Calculated properties

Within r2SCAN+rVV10, K2Sn2S5 (space group C2/c) is found to have a bulk modulus of 31 GPa.
ErRh2Si2 (space group I4/mmm) was studied in r2SCAN (remark: metallic, and in good metals electrons carry most of the heat), where its electronic thermal conductivity by Wiedemann Franz at 300 K equals 40 W/(m K), its bulk over shear modulus equals 1.78, its longitudinal sound speed equals 5.79 km/s, its transverse sound speed equals 3.29 km/s, its mean sound speed equals 3.65 km/s, its Debye temperature equals 432 K and its minimum lattice thermal conductivity equals 1.1 W/(m K).
Within r2SCAN, Y2B5 (space group P21/c) is found to have a bulk modulus of 131 GPa.
Rb3K3ZnF8 (space group R-3m) was studied in HSE06, where its calculated band gap equals 6.49 eV.
NbCo2B2 (space group P21/m) was studied in r2SCAN, where its interband ε2 (0.5 eV) equals 55, its interband ε2 (0.75 eV) equals 35, its interband ε2 (1 eV) equals 35, its interband ε2 (1.25 eV) equals 43, its interband ε2 (1.5 eV) equals 36 and its interband ε2 (2 eV) equals 26.
Within r2SCAN+rVV10, K2BiHCl6 (space group P1) is found to have a band centre from the valence band top (filled shells, H 1s) of -5.45 eV, an electrons per atom (filled shells, Cl 3p) of 5.5 and a band centre from the valence band top (filled shells, Cl 3p) of -1.44 eV.
Within r2SCAN, La4GeSiN (space group Cmcm) is found to have an energy of formation of -0.96 eV/atom.
Within r2SCAN, SrRuF6 (space group R-3m) is found to have an electrons per atom (filled shells, Ru 4d) of 5.6, a band centre from the valence band top (filled shells, Ru 4d) of -4.11 eV, an electrons per atom (filled shells, F 2p) of 5.6 and a band centre from the valence band top (filled shells, F 2p) of -4.87 eV.
t-LaVO4 was studied in r2SCAN+SOC, where its valence spin splitting equals 0.00 meV, its valence spin splitting coefficient α equals 0.00 eV Å, its conduction spin splitting equals 0.00 meV and its conduction spin splitting coefficient α equals 0.00 eV Å.
Within r2SCAN, InGeNbO6 (space group P42nm) is found to have a distance to the next valence band of 0.27 eV.
Within r2SCAN, ScNi2B2C (space group I4/mmm) is found to have an electrons per atom (filled shells, C 2p) of 3.5 and a band centre from the Fermi level (filled shells, C 2p) of -5.28 eV.
AuSnS2 (space group R-3m) was studied in r2SCAN+rVV10, where its interband ε2 (0.5 eV) equals 0.00, its interband ε2 (0.75 eV) equals 0.00, its interband ε2 (1 eV) equals 0.00, its interband ε2 (1.25 eV) equals 0.00, its interband ε2 (1.5 eV) equals 0.02 and its interband ε2 (2 eV) equals 5.5.